Calculated properties

According to r²SCAN + SOC, positive charge carriers (holes) in calcite-type indium(III) borate has a Seebeck coefficient at 900 K (doping 1e+18 per cm³) of 844 μV/K, a Seebeck coefficient at 900 K (doping 1e+19 per cm³) of 645 μV/K, a Seebeck coefficient at 900 K (doping 1e+20 per cm³) of 447 μV/K and a Seebeck coefficient at 900 K (doping 1e+21 per cm³) of 249 μV/K.

According to HSE06 + SOC, electrons in NbVO5 [P4/nmm] has a Seebeck coefficient at 900 K (doping 1e+18 per cm³) of -702 μV/K, a Seebeck coefficient at 900 K (doping 1e+19 per cm³) of -504 μV/K, a Seebeck coefficient at 900 K (doping 1e+20 per cm³) of -306 μV/K and a Seebeck coefficient at 900 K (doping 1e+21 per cm³) of -117 μV/K.

At the HSE06 + SOC level, n-type carriers in monoclinic ZrPN3 [C2/c] shows a Seebeck coefficient at 900 K (doping 1e+18 per cm³) of -706 μV/K, a Seebeck coefficient at 900 K (doping 1e+19 per cm³) of -508 μV/K, a Seebeck coefficient at 900 K (doping 1e+20 per cm³) of -310 μV/K and a Seebeck coefficient at 900 K (doping 1e+21 per cm³) of -117 μV/K.

At the r²SCAN + SOC level, positive charge carriers (holes) in monoclinic C4H10CuIN2 [C2/m] shows a Seebeck coefficient at 900 K (doping 1e+18 per cm³) of 735 μV/K, a Seebeck coefficient at 900 K (doping 1e+19 per cm³) of 536 μV/K, a Seebeck coefficient at 900 K (doping 1e+20 per cm³) of 337 μV/K and a Seebeck coefficient at 900 K (doping 1e+21 per cm³) of 129 μV/K.

At the HSE06 + SOC level, positive charge carriers (holes) in triclinic C5H5N2NaO4 [P-1] shows a Seebeck coefficient at 900 K (doping 1e+18 per cm³) of 744 μV/K, a Seebeck coefficient at 900 K (doping 1e+19 per cm³) of 545 μV/K, a Seebeck coefficient at 900 K (doping 1e+20 per cm³) of 347 μV/K and a Seebeck coefficient at 900 K (doping 1e+21 per cm³) of 154 μV/K.

At the r²SCAN + SOC level, n-type carriers in cubic perovskite strontium hafnium oxide shows a Seebeck coefficient at 900 K (doping 1e+18 per cm³) of -647 μV/K, a Seebeck coefficient at 900 K (doping 1e+19 per cm³) of -450 μV/K, a Seebeck coefficient at 900 K (doping 1e+20 per cm³) of -259 μV/K and a Seebeck coefficient at 900 K (doping 1e+21 per cm³) of -112 μV/K.

At the r²SCAN + SOC level, positive charge carriers (holes) in orthorhombic hafnium zirconate [Cmmm] shows a Seebeck coefficient at 900 K (doping 1e+18 per cm³) of 730 μV/K, a Seebeck coefficient at 900 K (doping 1e+19 per cm³) of 532 μV/K, a Seebeck coefficient at 900 K (doping 1e+20 per cm³) of 336 μV/K and a Seebeck coefficient at 900 K (doping 1e+21 per cm³) of 160 μV/K.

According to HSE06 + SOC, n-type carriers in trigonal Mg2SrP2 [P-3m1] has a Seebeck coefficient at 900 K (doping 1e+18 per cm³) of -664 μV/K, a Seebeck coefficient at 900 K (doping 1e+19 per cm³) of -466 μV/K, a Seebeck coefficient at 900 K (doping 1e+20 per cm³) of -271 μV/K and a Seebeck coefficient at 900 K (doping 1e+21 per cm³) of -99 μV/K.

At the HSE06 + SOC level, n-type carriers in monoclinic MgBiO3 [P21/c] shows a Seebeck coefficient at 900 K (doping 1e+18 per cm³) of -708 μV/K, a Seebeck coefficient at 900 K (doping 1e+19 per cm³) of -511 μV/K, a Seebeck coefficient at 900 K (doping 1e+20 per cm³) of -321 μV/K and a Seebeck coefficient at 900 K (doping 1e+21 per cm³) of -166 μV/K.

According to r²SCAN + SOC, positive charge carriers (holes) in monoclinic InBiSr2O6 [P21/c] has a Seebeck coefficient at 900 K (doping 1e+18 per cm³) of 840 μV/K, a Seebeck coefficient at 900 K (doping 1e+19 per cm³) of 648 μV/K, a Seebeck coefficient at 900 K (doping 1e+20 per cm³) of 450 μV/K and a Seebeck coefficient at 900 K (doping 1e+21 per cm³) of 254 μV/K.

At the r²SCAN + SOC level, positive charge carriers (holes) in tetragonal ScCuOSe [P4/nmm] shows a Seebeck coefficient at 900 K (doping 1e+18 per cm³) of 752 μV/K, a Seebeck coefficient at 900 K (doping 1e+19 per cm³) of 562 μV/K, a Seebeck coefficient at 900 K (doping 1e+20 per cm³) of 365 μV/K and a Seebeck coefficient at 900 K (doping 1e+21 per cm³) of 174 μV/K.

According to HSE06 + SOC, positive charge carriers (holes) in monoclinic strontium metagermanate [C2/c] has a Seebeck coefficient at 900 K (doping 1e+18 per cm³) of 802 μV/K, a Seebeck coefficient at 900 K (doping 1e+19 per cm³) of 604 μV/K, a Seebeck coefficient at 900 K (doping 1e+20 per cm³) of 406 μV/K and a Seebeck coefficient at 900 K (doping 1e+21 per cm³) of 208 μV/K.